Compound, System, Functional, Remark, Result
bare tungsten(110), "tetrakis(dimethylamido)hafnium adsorbed on a full inhibitor layer of (dimethylamino)trimethylsilane (bound by SiMe3(NMe2) → SiC5H14N* + ½ H2; 2.0 per nm²), less one molecule per cell,, surface cell area 1.48 nm², p = 10 Pa", transition-state theory on rev-vdW-DF2//r²SCAN+rVV10, not checked against measurements; with estimated vibrations, "log10 of the equilibrium fractional coverage by the intact molecule, ignoring reactions (250 °C) -1.7"
"methylated a-SiO2 slab modeling SiOCH, bearing 2.8 Si-CH3 groups and 1.4 OH groups per nm²", "N,N-dimethylaniline adsorbed, surface cell area 1.45 nm², p = 10 Pa", transition-state theory on r²SCAN+rVV10, not checked against measurements; one patch of a glass that a learned potential made; the slab may have a lower form, "log10 of the equilibrium fractional coverage by the intact molecule, ignoring reactions (250 °C) -6.4"
amorphous HfO2 with 6.7 OH/nm², "GeH4 adsorbed, surface cell area 1.19 nm², p = 10 Pa", transition-state theory on optB88-vdW//r²SCAN+rVV10, not checked against measurements; one patch of a glass that a learned potential made, "log10 of the equilibrium fractional coverage by the intact molecule, ignoring reactions (250 °C) -6.4"
"amorphous WO3 with an OH density of 4.1 nm⁻², as a model of native W oxide", "bis(ethylcyclopentadienyl)ruthenium adsorbed on a full inhibitor layer of trimethoxy(propyl)silane (bound by Si(nPr)(OMe)3 + H* → SiC5H13O2* + CH4O; 2.0 per nm²), surface cell area 1.46 nm², p = 10 Pa", transition-state theory on HSE06-D3(BJ)//r²SCAN+rVV10, not checked against measurements; one patch of a glass that a learned potential made; with estimated vibrations, "log10 of the equilibrium fractional coverage by the intact molecule, ignoring reactions (250 °C) -6.7"
a-Si3N4 with 4.3 NH2/nm² and 4.3 NH/nm², "HfCl4 adsorbed on a full inhibitor layer of benzotriazole (bound by benzotriazole + NH2* → C6H4N3* + NH3; 3.4 per nm²), surface cell area 1.16 nm², p = 10 Pa", transition-state theory on ωB97M-V//r²SCAN+rVV10, not checked against measurements; one patch of a glass that a learned potential made; the slab has a lower form; with estimated vibrations, "log10 of the equilibrium fractional coverage by the intact molecule, ignoring reactions (250 °C) -6.1"
bare ruthenium(0001), "MoCl5 adsorbed on a full inhibitor layer of 3-hexyne (bound by hexyne → C6H9* + ½ H2; 3.2 per nm²), less one molecule per cell,, surface cell area 1.57 nm², p = 10 Pa", transition-state theory on rev-vdW-DF2//r²SCAN+rVV10, not checked against measurements; its electronic state is in doubt; with estimated vibrations, "log10 of the equilibrium fractional coverage by the intact molecule, ignoring reactions (400 °C) 0.0"
bare Cu(111), "tricarbonyl(trimethylenemethane)ruthenium adsorbed on a full inhibitor layer of acetylacetone (enol) (bound by Hacac → C5H7O2* + ½ H2; 2.7 per nm²), less one molecule per cell,, 1.48 nm² cell, gas at 10 Pa", transition-state theory on r²SCAN+rVV10, "not checked against measurements; the inhibitors move aside, over an unknown barrier; with estimated vibrations", "log10 of the equilibrium fractional coverage by the intact molecule, ignoring reactions (250 °C) -2.6"
amorphous Al2O3 with 7.2 OH/nm², "MoCl5 adsorbed on a full inhibitor layer of acetylacetone (enol) (bound by Hacac + OH* → C5H7O2* + H2O; 3.6 per nm²), less one molecule per cell,, surface cell area 1.11 nm², p = 10 Pa", transition-state theory on HSE06-D3(BJ)//r²SCAN+rVV10, "not checked against measurements; a better pose may have been missed; one patch of a glass that a learned potential made; the adsorbed precursor has a lower state, perhaps behind a barrier; the slab has a lower form; with estimated vibrations", "log10 of the equilibrium fractional coverage by the intact molecule, ignoring reactions (400 °C) -8.0"
Cu2O(100) with 5.6 bridging OH/nm² (model of native copper oxide), "trimethylaluminium adsorbed, surface cell area 1.43 nm², p = 10 Pa", transition-state theory on HSE06-D3(BJ)//r²SCAN+rVV10, not checked against measurements, "log10 of the equilibrium fractional coverage by the intact molecule, ignoring reactions (250 °C) -0.3"
bare molybdenum(110), "Mo(CO)6 adsorbed on a full inhibitor layer of ethanol (bound by EtOH → C2H5O* + ½ H2; 5.9 per nm²), surface cell area 1.54 nm², p = 10 Pa", transition-state theory on optB88-vdW//r²SCAN+rVV10, not checked against measurements; with estimated vibrations, "log10 of the equilibrium fractional coverage by the intact molecule, ignoring reactions (250 °C) -7.8"
hydroxylated monoclinic ZrO2(-111) facet bearing 4.5 bridging OH groups per square nanometer, "tetrakis(dimethylamido)molybdenum adsorbed, surface cell area 1.33 nm², p = 10 Pa", transition-state theory on r²SCAN+rVV10, not checked against measurements; includes a rearrangement of the surface, "log10 of the equilibrium fractional coverage by the intact molecule, ignoring reactions (250 °C) -2.8"
"clean NiSi(010) (Pnma setting, b the shortest axis)", "HfCl4 adsorbed on a full inhibitor layer of aniline (bound by aniline → C6H6N* + H*; 2.7 per nm²), less one molecule per cell,, surface cell area 1.13 nm², p = 10 Pa", transition-state theory on optB88-vdW//r²SCAN+rVV10, not checked against measurements; the slab has a lower form; with estimated vibrations, "log10 of the equilibrium fractional coverage by the intact molecule, ignoring reactions (250 °C) -1.4"
"TiN (100), bare", "tetrakis(dimethylamido)molybdenum adsorbed on a full inhibitor layer of aniline (bound by aniline → C6H6N* + ½ H2; 4.5 per nm²), less one molecule per cell,, surface cell area 1.78 nm², p = 10 Pa", transition-state theory on optB88-vdW//r²SCAN+rVV10, not checked against measurements; with estimated vibrations, "log10 of the equilibrium fractional coverage by the intact molecule, ignoring reactions (250 °C) -5.3"